Computed values

monoclinic BaAuSe₃ (space group P2₁/m) by r2SCAN+rVV10 → field gradient Vzz (Au) -28.1 ×10²¹ V/m², field gradient's asymmetry (Au) 0.81
stannite-type CZGSe, Sb atom occupying a Ge lattice site (Sb_Ge) by HSE06 → emission width at 300 K (hole capture at charge 0) 0.26 eV
6H-ZnSe (space group P63mc), holes by HSE06 + SOC → Seebeck coefficient at 300 K (doping 1e+18 per cm³) 497 μV/K, Seebeck coefficient at 300 K (doping 1e+19 per cm³) 302 μV/K, Seebeck coefficient at 300 K (doping 1e+20 per cm³) 125 μV/K, Seebeck coefficient at 300 K (doping 1e+21 per cm³) 33 μV/K
tetragonal MgCoFeO₄ (space group P4₁22) by r2SCAN+U → distance to the next valence band of its spin 0.00 eV
tetragonal PdAuBi (space group I4mm) by r²SCAN → field gradient Vzz (Au) -9.40 ×10²¹ V/m², field gradient's asymmetry (Au) 0.00
tetragonal aluminum monoxycarbide (space group I-42d) by r²SCAN → largest Pockels coefficient 0.64 pm/V, largest n3r 7.38 pm/V, largest n3r over the permittivity along the field 0.68 pm/V
BaC2O2N2 (space group R-3c), electrons by r2SCAN + SOC → highest power factor over relaxation time (300 K) 8.6 ×10¹⁰ W/(m K² s), highest power factor over relaxation time (600 K) 12 ×10¹⁰ W/(m K² s), highest power factor over relaxation time (900 K) 13 ×10¹⁰ W/(m K² s)
La2RuAu (space group P4/mmm), 197Au Mössbauer spectrum by r²SCAN → quadrupole splitting (Au) -0.01 mm/s